Calculated properties

(01-11)-oriented TiCr3Al2 surface (No. 164) by r²SCAN → vacuum work function 3.85 eV